Simulation summary

Compound & Symmetry & Functional & Formation energy [eV per atom] & observed \\
\hline
C$_4$Pb$_3$Zr$_6$ & P$\bar{6}$m2 & DFT (r2SCAN) & -0.81 & - \\
NaMoO3 & Pm-3m & r2SCAN+rVV10 & -2.22 & - \\
AgZn2ScO4 & P-3m1 & hybrid DFT (HSE06) & -1.96 & - \\
AsBiTe$_3$ & P2$_1$/m & r2SCAN+rVV10 & -0.08 & - \\
cuprous aluminum chloride (CuAlCl$_4$) & P$\bar{4}$2c & r2SCAN+rVV10 & -1.44 & - \\
CaPaSb2 & R-3m & DFT (r2SCAN) & -0.95 & - \\
HfNbS3 & C2/m & DFT (r2SCAN) & -1.47 & - \\
potassium dioxide (KO$_2$) & Immm & DFT (r2SCAN) & -0.95 & KO2 (I4/mmm): formation enthalpy = -284.93 kJ/mol (298 K) \\
I$_2$NbSeTe & P$\bar{1}$ & r2SCAN+rVV10 & -0.58 & - \\
BaCu$_6$La$_9$N$_{12}$Sr$_2$ & Amm2 & DFT (r2SCAN) & -1.05 & - \\
InRu$_2$Ta & Fm$\bar{3}$m & r2SCAN+rVV10 & -0.44 & - \\
Ge$_{31}$SSi$_{16}$Sn$_{15}$Tc & P1 & DFT (r2SCAN) & 0.08 & - \\